Computed values

When the sodium indium phosphide NaInP [P-1] is calculated with PBEsol (remark: doubtful: the gap is so narrow that the bands may be inverted), the effective mass of electrons is 0.29 m_0.
When C4H4As8 [P21/c] is calculated with PBEsol, the effective mass of electrons is 0.79 m_0.
When Al4Ga2Sb5P [P3m1] is calculated with r2SCAN, the effective mass of electrons is 0.18 m_0.
We ran r2SCAN on Ca2Al2O5 (C2A) [Ima2] (at 2 gigapascals) and found that its effective mass of electrons is 0.49 m_0.